Computed values

gaseous Ti(NMe2)3(SMe)⁺, doublet, cation of: tris(dimethylamido)(methanethiolato)titanium by ωB97X-D3(BJ) → maximum Hirshfeld spin population (α − β) of one N(CH₃)₂ fragment 0.90, Hirshfeld spin population on the thiomethoxide ligand 0.03